DFT results

1. clean GaN(10-10), surface N atom (bonded to 3 Ga, and to C of the adsorbate; 0.1 Å above the adsorbate-free surface's top heavy atom) beside intact adsorbed hexafluoroacetylacetone (enol), coverage = 1.01/nm2: r2SCAN+rVV10 (remark: at best metastable, as a reacted form is lower) min. N-Ga bond distance 1.97 Å, longest N-Ga bond distance 1.99 Å, N–C bond length to the adsorbate 1.53 Å